First-principles data

| compound | space group | case | functional | remark | base-10 logarithm of the number of vacancies per host atom needed to bind half of the chlorine atoms at 100 °C | base-10 logarithm of the number of vacancies per host atom needed to bind half of the chlorine atoms at 400 °C | base-10 logarithm of the number of vacancies per host atom needed to bind half of the chlorine atoms at 800 °C |
|---|---|---|---|---|---|---|---|
| MoP (molybdenum monophosphide) | P-6m2, hexagonal | Cl bound to the P vacancy | r2SCAN meta-GGA | not checked against measurements | -89.5 | -49.9 | -31.6 |